Simulation summary

Task: estimate the r2SCAN+rVV10 result for P-6m2 WC(10-10) on P21/c LaVO4(011).
Answer: shortest distance across the interface 1.41 Å and dipole-induced potential shift at the interface 0.85 eV

Task: estimate the r2SCAN+rVV10 result for the H-phase Ti2AlN(0001)/cubic ZnAl2O4(111) interface.
Answer: shortest distance across the interface 2.07 Å

Task: estimate the r2SCAN+rVV10 result for the cubic ScS(100)/trigonal ZrSe2(0001) interface.
Answer: shortest distance across the interface 2.71 Å and dipole-induced potential shift at the interface -2.43 eV

Q: What does r2SCAN+rVV10 give for Fm-3m Ni(100) on Pnma Sr3SiO(010)?
A: The shortest distance across the interface is 2.00 Å and the dipole-induced potential shift at the interface is 2.42 eV.

Task: estimate the r2SCAN+rVV10 result for the orthorhombic CuTe(001)/ferroelectric orthorhombic HfO2(100) interface.
Answer: shortest distance across the interface 3.18 Å and dipole-induced potential shift at the interface -0.30 eV

Task: estimate the r2SCAN+rVV10 result for the Co2Si-type Ni2Ge(001)/orthorhombic ScAlN2(100) [wurtzite (11-20)] interface.
Answer: shortest distance across the interface 1.80 Å and dipole-induced potential shift at the interface 2.38 eV

Task: estimate the r2SCAN+rVV10 result for the C49 HfGe2(010)/rhombohedral MoS2(0001) interface.
Answer: shortest distance across the interface 2.40 Å and dipole-induced potential shift at the interface -0.92 eV

Q: What does r2SCAN+rVV10 give for the hexagonal SrPd5(10-10)/tetragonal BaSrTi2O6(110) [perovskite (100)] interface?
A: The shortest distance across the interface is 2.20 Å and the dipole-induced potential shift at the interface is -0.94 eV.

Task: estimate the r2SCAN+rVV10 result for the cubic Ba3SnO(100)/γ-Ca2GeO4(010) interface.
Answer: shortest distance across the interface 2.18 Å and dipole-induced potential shift at the interface 0.89 eV

Task: estimate the r2SCAN+rVV10 result for the monoclinic Pd7Se2(100)/rhombohedral CsICl2(01-12) interface.
Answer: shortest distance across the interface 2.41 Å and dipole-induced potential shift at the interface -1.37 eV

Task: estimate the r2SCAN+rVV10 result for Fddd Sc2Te3(001) on I4mm Pb2ZrTiO6(100) [perovskite (110)].
Answer: shortest distance across the interface 1.91 Å

Q: What does r2SCAN+rVV10 give for the monoclinic TaSb2(001)/cubic Y2Ti2O7(110) interface?
A: The shortest distance across the interface is 1.93 Å and the dipole-induced potential shift at the interface is 0.76 eV.